| compound | symmetry | system | theory | result |
|---|---|---|---|---|
| Heusler Rh₂NiSn | - | (110)-oriented surface, film 4.3 angstroms in thickness | DFT (PBEsol) | density of states N(E) averaged over approximately EF ± 0.2 eV 1.334 states/eV per atom; degree of spin polarisation around EF -44.58 %; highest spin moment of any atom 0.834 Bohr magnetons |
| PtAu₃ | - | (110) film, parent-cubic {100} orientation, with a thickness of about 8 Å | DFT (r2SCAN) | density of states N(E) averaged over approximately EF ± 0.2 eV 0.392 states/eV per atom |
| Sc₈Te | P6̄2m | (101̄0)-oriented surface, film 21.7 angstroms in thickness | vdW-DF2 | density of states N(E) averaged over approximately EF ± 0.2 eV 1.450 states/eV per atom |
| thorium disilicide | P6/mmm | - | DFT (LDA) | density of states N(E) averaged over approximately EF ± 0.2 eV 0.539 states/eV per atom; mean Fermi velocity ⟨vF⟩ 5.981 10⁵ m/s |